Task: estimate the r²SCAN result for Sn7C [Pm].
Answer: d_avg (Sn site to first-shell neighbours) 2.718 Å

Q: What does r²SCAN+rVV10 give for Mo4SnSTe9 [Cm]?
A: The d_avg (Sn site to first-shell neighbours) is 2.554 Å.